First-principles data

At the r2SCAN level, cubic ScRuCu4 (space group F-43m) shows a mean Bader charge (Sc) of 1.62 e, a mean Bader charge (Ru) of -0.66 e and a mean Bader charge (Cu) of -0.24 e. According to r2SCAN, rhombohedral Rb2AlTe3O12 (space group R-3m) has a states at Fermi level with spin-orbit coupling of 0.28 per eV per atom. At the r²SCAN+rVV10 shifted to the HSE06 gap level, YAuSe2 (space group Pmn21) shows a refractive index at 589 nm (along a) of 3.15, a refractive index at 589 nm (along b) of 3.66 and a refractive index at 589 nm (along c) of 3.17. At the r2SCAN level, tetragonal TaNb2Rh (space group P42/mmc) shows a calculated band gap with spin-orbit coupling of 0.00 eV.